RuIrW₂O₁₀ (space group Cm)
functional: revPBE
remark: doubtful: it includes the strain energy of another functional's geometry
ΔE_mix vs. Amm2 IrWO₅ and Amm2 RuWO₅: -13.42 meV/atom